Calculated properties

Task: estimate the SOGGA result for TiCoAgAl(110) surface [P4mm, No. 99] (thickness t = 12.1 Å).
Answer: E_vac − E_F 4.24 eV